Computed values

- amorphous TiO$_2$ surface with an OH density of 4.1 nm⁻², reaction Hf(MeCp)2Me2 → Hf(MeCp)2Me* + Me* (Hf(MeCp)2Me2 = dimethylbis(methylcyclopentadienyl)hafnium), 1.46 nm² periodic slab model: optB88-vdW//r2SCAN+rVV10 (remark: r2SCAN+rVV10 missed its lab check on barriers; a lower path may exist; one patch of a glass that a learned potential made; the saddle may be that of another motion) activation barrier (from the adsorbed state) 0.75 eV, transition-state energy (relative to the separated reactants) -0.68 eV, largest barrier from a minimum on the path itself 0.92 eV